Compound & Symmetry & Method & Mean Bader charge (Lu) [e] & Mean Bader charge (Ta) [e] & Mean Bader charge (O) [e] \\
\hline
Lu3TaO7 & P-1 & r2SCAN meta-GGA & 2.23 & 3.05 & -1.39 \\